Simulation summary

Al3Sc (scandium trialuminide) (space group No. 221), L12 phase, under P = −2 GPa, shear on the (111) plane in the [11-2] direction, remaining stress components relaxed, shear stress and strain referred to the hydrostatic state
functional: DFT-PBEsol
true shear stress (at 14% shear strain): 5.69 GPa
true shear stress (at 17.5% shear strain): 6.04 GPa
true shear stress (at 21% shear strain): 6.20 GPa
true shear stress (at 22.8% shear strain): 6.04 GPa
true shear stress (at 24.5% shear strain): 5.57 GPa

ScN (scandium nitride) (space group No. 225), fully relaxed (111)[11-2] shear deformation
functional: DFT-PBEsol
remark: past the first instability in r2SCAN
true shear stress (at 31.5% shear strain): 40.3 GPa
true shear stress (at 35% shear strain): 42.0 GPa
true shear stress (at 38.5% shear strain): 42.7 GPa
true shear stress (at 42% shear strain): 43.3 GPa
true shear stress (at 45.5% shear strain): 43.2 GPa
true shear stress (at 49% shear strain): 42.6 GPa

PtAl2 (platinum dialuminide) (space group No. 225), fluorite, sheared on the (001) plane in the [110] direction, all other stresses relaxed to zero
functional: DFT (r2SCAN)
remark: past the first instability in r2SCAN
true shear stress (at 10.5% shear strain): 5.06 GPa
true shear stress (at 14% shear strain): 6.41 GPa
true shear stress (at 17.5% shear strain): 7.45 GPa
true shear stress (at 21% shear strain): 8.31 GPa
true shear stress (at 24.5% shear strain): 9.34 GPa
true shear stress (at 28% shear strain): 10.3 GPa

WC (tungsten carbide) (space group No. 187), WC-type, (0001)[2-1-10] shear, other stress components relaxed
functional: DFT-PBEsol
true shear stress (at 1.4% shear strain): 4.49 GPa
true shear stress (at 3.5% shear strain): 11.1 GPa
true shear stress (at 7% shear strain): 21.6 GPa
true shear stress (at 10.5% shear strain): 30.9 GPa
true shear stress (at 14% shear strain): 38.3 GPa